Computed values

Calculations on the reaction 1/2 [RhCl(CO)2]2(g) + 1/2 H2O(g) → Rh(s) + 1/2 CO2(g) + 3/2 CO(g) + HCl(g) with ωB97M-V with measured sublimation enthalpies (remark: this method missed its lab check) yield a change in enthalpy on reaction, ΔH, at 298 K of 0.32 eV.
With ωB97M(2) with measured sublimation enthalpies and rev-vdW-DF2's formation energy of the solid, we obtain for the reaction 5 MoO2Br2(g) + 4 Si2Cl6(g) + 17 H2(g) → Mo5Si3(s) + 5 SiBr2Cl2(g) + 14 HCl(g) + 10 H2O(g) (remark: the same calculation in ωB97M-V missed its lab check) a change in enthalpy on reaction, ΔH, at 298 K of -0.65 eV.
With ωB97M(2) with measured sublimation enthalpies, we obtain for Ru(CH₂CHCHCH₂)(CO)₃(g) + 4 O₂(g) → Ru(s) + 4 CO₂(g) + 3 CO(g) + 3 H₂(g) (remark: the same calculation in ωB97M-V missed its lab check) a change in enthalpy on reaction, ΔH, at 298 K of -14.97 eV.
With CCSD(T) with measured sublimation enthalpies and rev-vdW-DF2's formation energy of the solid, we obtain for the reaction 4/3 Al(N(CH3)2)3(g) + 1/2 [RhCl(PF3)2]2(g) → RhAl(s) + 1/3 AlCl3(g) + 2 PF3(g) + 4 CH3NCH2(g) + 2 H2(g) a change in enthalpy on reaction, ΔH, at 298 K of 3.20 eV.
With CCSD(T) with measured sublimation enthalpies and rev-vdW-DF2's formation energy of the solid, we obtain for the reaction Ni(acac)2(g) + 4 SiH2Cl2(g) → NiSi2(s) + 2 CH3C(O)CHCCH2(g) + 2 SiCl2(g) + H2(g) + 4 HCl(g) + 2 H2O(g) (acac: acetylacetonate) a change in enthalpy on reaction, ΔH, at 298 K of 7.85 eV.
Calculations on the reaction MoF6(g) + 3 HCHO(g) → Mo(s) + 3 CO(g) + 6 HF(g) with ωB97M-V with measured sublimation enthalpies (remark: this method missed its lab check) yield a change in enthalpy on reaction, ΔH, at 298 K of -0.54 eV.
Calculations on the reaction Ir(C2H4)2Cp(g) + 9/2 N2H4(g) → Ir(s) + 9 HCN(g) + 11 H2(g) with CCSD(T) with measured sublimation enthalpies yield a change in enthalpy on reaction, ΔH, at 298 K of 5.51 eV.
Calculations on the reaction Nb(CH3)3Cl2(g) + Si3H8(g) → NbSi2(s) + SiCl2(g) + 5/2 H2(g) + 3 CH4(g) with ωB97M-V with measured sublimation enthalpies and rev-vdW-DF2's formation energy of the solid (remark: this method missed its lab check) yield a change in enthalpy on reaction, ΔH, at 298 K of -4.39 eV.
Calculations on the reaction 7 Al(CH3)3(g) + TiI4(g) → Al3Ti(s) + 4 AlI(g) + 21 CH3(g) with ωB97M(2) with measured sublimation enthalpies and rev-vdW-DF2's formation energy of the solid (remark: the same calculation in ωB97M-V missed its lab check) yield a change in enthalpy on reaction, ΔH, at 298 K of 41.44 eV.
With CCSD(T) with measured sublimation enthalpies and rev-vdW-DF2's formation energy of the solid, we obtain for the reaction TaI5(g) + 14 AlH(CH3)2(g) → Al3Ta(s) + 15/2 Al(CH3)3(g) + 2 Al(CH3)2I(g) + 3/2 Al(CH3)I2(g) + 7 H2(g) a change in enthalpy on reaction, ΔH, at 298 K of -9.63 eV.
With ωB97M-V with measured sublimation enthalpies and rev-vdW-DF2's formation energy of the solid, we obtain for the reaction Ir(CH2CHCH2)3(g) + AlH3(N(CH3)3)(g) → IrAl(s) + 11/2 C2H4(g) + HCN(g) + 2 H2(g) (remark: this method missed its lab check) a change in enthalpy on reaction, ΔH, at 298 K of 0.55 eV.
Calculations on the reaction MoOCl4(g) + 2 SiCl4(g) + 7 H2(g) → MoSi2(s) + 12 HCl(g) + H2O(g) with CCSD(T) with measured sublimation enthalpies and rev-vdW-DF2's formation energy of the solid yield a change in enthalpy on reaction, ΔH, at 298 K of 3.39 eV.
Calculations on the reaction Pt(CH2CHCH2)2(g) + SiH4(g) → PtSi(s) + 2 CH3CHCH2(g) + H2(g) with CCSD(T) with measured sublimation enthalpies and rev-vdW-DF2's formation energy of the solid yield a change in enthalpy on reaction, ΔH, at 298 K of -3.55 eV.
Calculations on the reaction Cu(dmap)2(g) + H2(g) → Cu(s) + 2 Hdmap(g) (Hdmap: 1-dimethylamino-2-propanol, dmap: 1-dimethylamino-2-propoxide) with ωB97M(2) with measured sublimation enthalpies (remark: the same calculation in ωB97M-V missed its lab check) yield a change in enthalpy on reaction, ΔH, at 298 K of -1.18 eV.
Calculations on the deposition of RuAl₆(s) from Ru(CO)₄(g) and 6 Al(CH₃)₃(g), releasing 4 CO(g) and 18 CH₃(g) with ωB97M(2) with measured sublimation enthalpies and rev-vdW-DF2's formation energy of the solid (remark: the same calculation in ωB97M-V missed its lab check) yield a change in enthalpy on reaction, ΔH, at 298 K of 30.39 eV.
With ωB97M(2) with measured sublimation enthalpies and rev-vdW-DF2's formation energy of the solid, we obtain for the reaction 3 MoCl4(g) + 1/2 Si2Cl6(g) + 15/2 H2(g) → Mo3Si(s) + 15 HCl(g) (remark: the same calculation in ωB97M-V missed its lab check) a change in enthalpy on reaction, ΔH, at 298 K of -0.22 eV.
With ωB97M-V with measured sublimation enthalpies and rev-vdW-DF2's formation energy of the solid, we obtain for the reaction Cu(acac)2(g) + 2 [Al(N(CH3)2)3]2(g) + 4 H2(g) → CuAl2(s) + 2 Al(N(CH3)2)2(acac)(g) + 8 HN(CH3)2(g) (acac: acetylacetonate) (remark: this method missed its lab check) a change in enthalpy on reaction, ΔH, at 298 K of 1.55 eV.
Calculations on the deposition of TiSi₂(s) from TiCl₄(g) and 4 SiH₂Cl₂(g), releasing 2 SiCl₂(g) and 8 HCl(g) with CCSD(T) with measured sublimation enthalpies and rev-vdW-DF2's formation energy of the solid yield a change in enthalpy on reaction, ΔH, at 298 K of 8.19 eV.
Calculations on the reaction IrH(PF3)4(g) + SiH2Cl2(g) → IrSi(s) + 4 PF3(g) + 1/2 H2(g) + 2 HCl(g) with ωB97M-V with measured sublimation enthalpies and rev-vdW-DF2's formation energy of the solid (remark: this method missed its lab check) yield a change in enthalpy on reaction, ΔH, at 298 K of 2.49 eV.
Calculations on the net deposition reaction 2PtCl₂(CO)₂(g) + 8SiHCl₃(g) = Pt₂Si(s) + 7SiCl₄(g) + 4CO(g) + 4H₂(g) with CCSD(T) with measured sublimation enthalpies and rev-vdW-DF2's formation energy of the solid yield a change in enthalpy on reaction, ΔH, at 298 K of -4.75 eV.
With ωB97M-V with measured sublimation enthalpies and rev-vdW-DF2's formation energy of the solid, we obtain for the reaction 1/2 [CoCl2]2(g) + 3 SiH3CH3(g) → CoSi2(s) + SiCl2(g) + 3 H2(g) + 3 CH4(g) (remark: this method missed its lab check) a change in enthalpy on reaction, ΔH, at 298 K of -2.65 eV.
With ωB97M(2) with measured sublimation enthalpies and rev-vdW-DF2's formation energy of the solid, we obtain for the reaction 3 Ir(EtCp)(cod)(g) + 5 SiH3CH3(g) → Ir3Si5(s) + 3 cyclo[C(CHCH3)CHCHCHCH](g) + 3 CHCCCH(g) + 17/2 C2H2(g) + 23 H2(g) (cod: 1,5-cyclooctadiene) (remark: the same calculation in ωB97M-V missed its lab check) a change in enthalpy on reaction, ΔH, at 298 K of 36.44 eV.
Calculations on the reaction Ni(CH2CHCH2)Cp(g) + AlI3(g) → NiAl(s) + 8/5 CpH(g) + 13/10 I2(g) + 2/5 HI(g) with ωB97M-V with measured sublimation enthalpies and rev-vdW-DF2's formation energy of the solid (remark: this method missed its lab check) yield a change in enthalpy on reaction, ΔH, at 298 K of 0.83 eV.
With ωB97M-V with measured sublimation enthalpies and rev-vdW-DF2's formation energy of the solid, we obtain for the reaction 2 Ir(Me-amd)(CO)2(g) + 11 AlH3(N(CH3)3)(g) → Ir2Al9(s) + 2 AlH2(Me-amd)(g) + 11 N(CH3)3(g) + 4 CO(g) + 29/2 H2(g) (Me-amd: N,N'-dimethylacetamidinate) (remark: this method missed its lab check) a change in enthalpy on reaction, ΔH, at 298 K of -4.50 eV.